SiC in P$\bar{4}$m2 | PET-OMat-S (machine-learned potential) (remark: doubtful: the cell is unstable against strain in DFT) | Voigt–Reuss–Hill shear modulus 101.8 GPa | Hill-averaged Young's modulus 254.2 GPa | c$_{11}$ 287.2 GPa | c$_{12}$ 61.60 GPa | c$_{13}$ 108.7 GPa | c$_{33}$ 424.5 GPa [measured: SiC (phase not stated): shear modulus = 192 GPa; SiC (α, P63mc): Young's modulus = 410 GPa (ceramic of density 3.10 g/cm3)]
chalcopyrite CdSiAs2 in I-42d | LDA | calculated electronic band gap 0.43 eV [measured: band gap = 1.55 eV (chalcopyrite, 298 K, direct)]
ZrSc$_8$N$_6$ in R$\bar{3}$, external pressure of 1.5 GPa | HSE06 | calculated electronic band gap 0.00 eV
AlMnB in C2/m | AM05 (remark: doubtful: it includes the strain energy of another functional's geometry) | formation energy from the elements -0.34 eV atom⁻¹
BiGa3N4 in Pmm2 | PBEsol | wavenumber of the lowest-lying optical phonon at the Brillouin zone centre (negative if imaginary) 68.16 cm-1
In$_2$CaTe$_4$ in I422 | LDA | calculated min. direct gap 0.822 eV
Ni$_3$Zn in I4/mmm, at the lattice parameters of NbNi$_3$ | PBEsol+DMFT | largest paramagnetic-state d-shell local moment at long times 0.272 μ_B | highest instantaneous on-site magnetic moment of the d electrons 1.001 μ_B | quasiparticle mass enhancement 2.172
CoAu4Ni2Cu in P4mm | optPBE-vdW | DOS within ~0.2 eV of E$_F$ 1.093 states/eV per atom | spin polarisation near the Fermi level -50.08 % | maximum local spin moment 1.792 μ_B
ZnCuPdSr in R3m | vdW-DF3-opt1 | formation energy from the elements -0.40 eV atom⁻¹
NiSrSO$_6$ in P312, (0001) in-plane biaxial strain of +0.5% | HSE06 | ε$_⊥$ (normal to the (0001) plane) -0.361 %
Pb$_2$V in P6$_2$22 | HSE06 (remark: not the ground state) | magnetic moment per atom 1.13 μB/atom
PbBa$_2$Te$_3$ in P$\bar{3}$m1, (0001) in-plane biaxial strain of -1% | r2SCAN | harmonic average of the effective mass of holes over crystal directions 0.570 m₀ | strain energy 1.346 meV atom⁻¹ | average of the two in-plane principal stresses (tension taken as positive) -0.486 GPa
Nb$_2$CdO$_6$ in C2/m, under biaxial strain of -3.6% in the (001) plane, other dimensions fixed | LDA | calculated min. direct gap 2.902 eV
Mo$_8$V in I4/mmm | PBEsol | c$_{33}$ 489.4 GPa | c$_{44}$ 103.1 GPa | Poisson's ratio ν$_H$ in the Hill approximation 0.302 | polycrystalline longitudinal sound velocity 6.607 km/s | polycrystalline transverse sound velocity 3.517 km/s | Θ$_D$ (elastic) 473.8 K
AlMgAg$_2$Sc$_4$ in R$\bar{3}$m, +2.25% [11$\bar{2}$0] uniaxial strain | HSE06 | DOS within ~0.2 eV of E$_F$ 0.466 states/eV per atom
Cd$_2$SnS$_2$Se in I4mm | MACE-MPA-0 (machine-learned potential) | formation energy from the elements -0.46 eV atom⁻¹